First-principles data

LiNiSb in F-43m by HSEsol → heat of formation -0.4 eV per atom
Ca3PbS4 in P2_1/m, P_S by r2SCAN, against HSE06's band edges → dopant acceptor level above the VBM 0.54 eV